First-principles data

r²SCAN predicts that a Ga atom (bonded to 4 O; 3.84 Å from the defect) at an O vacancy (charge 0; the missing O was bonded to 1 Ga and 3 Zn; nearest metals Zn at 1.3 Å, Zn at 1.6 Å, Zn at 1.8 Å, Ga at 2.3 Å and Zn at 3.3 Å) in amorphous Ga-Zn oxide (Ga:Zn = 1:5) (remark: such values missed their lab check; a learned potential made the glass; the sign means little, as η is near 1) has a C_Q(⁷¹Ga) of -4.5 MHz and an asymmetry parameter of the nuclear quadrupole interaction of 0.92. HSE06 on r2SCAN geometries gives a Ga atom (bonded to 4 O at 1.81 to 1.89 Å) in low-density a-InGaZnO4 (ρ = 5.53 g/cm³) (defect-free, quenched sample 8) (remark: such values missed their lab check; a learned potential made the glass) a C_Q(⁷¹Ga) of -17.2 MHz.